First-principles data

We ran r2SCAN+rVV10 on BaAlSbS₄ [P2₁/m, No. 11] and found that its mean atoms-in-molecules (AIM) basin volume for Ba is 27.5 Å3, its mean atoms-in-molecules (AIM) basin volume for Al is 4.9 Å3, its mean atoms-in-molecules (AIM) basin volume for Sb is 23.8 Å3 and its mean atoms-in-molecules (AIM) basin volume for S is 32.8 Å3. When Zr₆Co₂Ga [Immm, No. 71] is calculated with DFT-r2SCAN, the mean atoms-in-molecules (AIM) basin volume for Zr is 18.4 Å3, the mean atoms-in-molecules (AIM) basin volume for Co is 20.0 Å3 and the mean atoms-in-molecules (AIM) basin volume for Ga is 25.7 Å3. We ran DFT-r2SCAN on Ba₂NiCu₃Si₂ [P3m1, No. 156] and found that its mean atoms-in-molecules (AIM) basin volume for Ba is 29.0 Å3, its mean atoms-in-molecules (AIM) basin volume for Ni is 16.6 Å3, its mean atoms-in-molecules (AIM) basin volume for Cu is 16.3 Å3 and its mean atoms-in-molecules (AIM) basin volume for Si is 21.5 Å3. When MgAg4Ga2 [Fddd] is calculated with DFT-r2SCAN, the mean atoms-in-molecules (AIM) basin volume for Mg is 7.1 Å3, the mean atoms-in-molecules (AIM) basin volume for Ag is 20.6 Å3 and the mean atoms-in-molecules (AIM) basin volume for Ga is 18.0 Å3.